Computed values

We ran scalar-relativistic Hartree-Fock on an isolated pair of neutral B and As atoms (lowest electronic state found, relative to the separate atoms) (remark: not checked against measurements) and found that its energy relative to the separated atoms at R = 0.8 Å is 76.76 eV, its energy relative to the separated atoms at R = 0.9 Å is 49.84 eV, its energy relative to the separated atoms at R = 1 Å is 32.45 eV, its energy relative to the separated atoms at R = 1.1 Å is 20.67 eV, its energy relative to the separated atoms at R = 1.2 Å is 12.66 eV and its energy relative to the separated atoms at R = 1.3 Å is 7.377 eV.
When gaseous SeHEt (name: ethylhydridoselenium) is calculated with PBE0-D3(BJ)//ωB97X-D3(BJ), the vertical ionization potential is 8.74 eV.
When the reaction MoHCp(CO)3* + O* → MoH(cyclo[CCHCHCHCH])(CO)3* + OH* on Mo(110) is calculated with RPBE//rev-vdW-DF2 (remark: a much lower path may exist), the barrier height from the separately adsorbed reactants is 3.11 eV.
When a missing Au atom (VAu) in AlAu (No. 11) (cell_angle_beta 92) is calculated with r2SCAN + transition-state theory with r2SCAN vibrations (remark: this method missed its lab check on diffusion in compounds; a lower path may exist; the path runs obliquely to this direction), the common logarithm of the defect's diffusion coefficient, in cm²·s⁻¹, at 300 °C across (001) is -12.7.
When a reaction intermediate of ZrCl4 + AlH(CH3)2 → ZrHCl3 + Al(CH3)2Cl (ligand exchange, gas phase) (singlet, both breaking and forming bonds present) is calculated with PW6B95-D3(BJ)//ωB97X-D3(BJ) (remark: not checked against measurements), the relative enthalpy at 298 K (vs. separated reactants) is -103.0 kJ/mol.
When solid Ga(CH6N2)(Me)3 (CH6N2 has SMILES CNN) (molecular crystal, space group P21/c, 4 formula units per primitive cell) is calculated with rev-vdW-DF2, the Ga-C bond length (avg.) is 2.001 Å, the Ga-N bond length (avg.) is 2.149 Å, the shortest intermolecular d(N···H) is 1.92 Å, the shortest intermolecular N···N distance is 2.97 Å, the shortest intermolecular H···H distance is 2.08 Å and the shortest intermolecular d(Ga···C) is 4.17 Å.
We ran r2SCAN on the interface between fcc Ir(111) and MoSi2(110) (space group C11b) (bottom-up layer order, 3:1 surface-cell ratio, up to 2.2% applied strain, close-packed rows parallel) (remark: an idealized interface) and found that its net sheet charge density of the lower Ir (Bader partitioning) is -7.2 e/nm² and its net areal Bader charge of the upper MoSi2 layer is 7.2 e/nm².
We ran ωB97M-V/C-PCM//B3LYP-D4 on Ge–O bond cleavage in GeF3-OSiH3 (a cluster model of SiGe oxide) by HF and H3O⁺ in aqueous solution (associative reaction path, 1 M etchant as a preformed complex, 3 added explicit waters) (remark: this method missed its lab check; the vibrations don't confirm a saddle) and found that its ΔG(TS4) vs. separated reactants (Ge–O cleavage, 25 °C) is 23.7 kJ/mol.
When an Ar interstitial defect (Ar(i)) in t-zirconia is calculated with G0W0 from r2SCAN + r2SCAN relaxation energies (remark: a lower state may be missing; the carriers may be the host's own; the host's gap may be too narrow; the carriers probably lie mostly on the host's atoms; not converged with the cell's size; not checked against measurements), the transition level ε(0/-) measured from the VBM is 5.48 eV.
When the gas-phase dissociative electron attachment e⁻ + Si(vinyl)Cl2 → Si(vinyl)Cl⁻ + Cl is calculated with B2GP-PLYP-D3(BJ)//ωB97X-D3(BJ) (remark: not checked against measurements), the minimum energy thermochemically required for the reaction at 0 K is 2.17 eV.
We ran HSE06 ΔSCF on a Si atom (bonded to 1 O at 1.65 Å and 3 Si at 2.32 to 2.36 Å; 3.7 Å from the defect's centre; 2.5 Å into the Si from the interface) at an N vacancy (charge 0; spin moment 1 μB; 1.0 Å into the amorphous Si4O5N2 from the interface) in a stack of Si4O5N2-covered Si(001) (remark: atoms' shifts narrowly missed their lab check; one small model of the interface; the mean of any spin-split line; atoms move off their sites; the frozen core made Si's shifts 12% too large in test molecules) and found that its Si 2p chemical shift relative to the same atom in the absence of the defect is -0.10 eV.
We ran rev-vdW-DF2 on the surface reaction W(OH)F4_ads → WF4_ads + OH_ads on tetragonal WSi2(112), Si termination (remark: this method missed its lab check) and found that its intrinsic activation energy of the surface step, from the adsorbed reactant is 0.23 eV.
When CH2OH on Co/Si-terminated CoSi2(110) is calculated with optB88-vdW//rev-vdW-DF2 (remark: the same calculation in rev-vdW-DF2 missed its lab check), the ΔE_f (vs. CH4(g), H2O(g), H2(g)) is 0.73 eV.
We ran r2SCAN+rVV10 on zb-AlN:Lu with Lu on 4.17% of cation sites (zero stress, one Al46Lu2N48 special quasirandom structure (SQS)) and found that its average Bader charge of Al is 2.49 e, its average Bader charge of Lu is 1.91 e and its average Bader charge of N is -2.47 e.
When a substitutional Ti dopant (TiC) in diamond (carbon) (charge -1, spin 1/2, about D2d symmetry, nucleus: C with 3 C at 1.49 Å and 1 Ti at 1.85 Å, 1.85 Å from the atom with the most spin, mean of 4 alike) is calculated with r2SCAN on HSE06 geometries (remark: in a test radical the isotropic part was over 25% off the all-electron value), the ¹³C Fermi contact term a is -10.3 MHz and the dipolar ¹³C hyperfine coupling constant T (A∥ = a_iso + 2T) is 0.89 MHz.
We ran rev-vdW-DF2//r2SCAN+rVV10 on AlEt3 adsorbed on hydroxylated anatase TiO2(001), with 4.7 terminal OH per nm² (not dissociated, surface concentration 0.78E14 cm-2) (remark: not checked against measurements; the real surface's reconstruction is left out; counts from the monomer, though the vapour can be largely dimers) and found that its ΔE_ads (negative means binding) is -1.22 eV.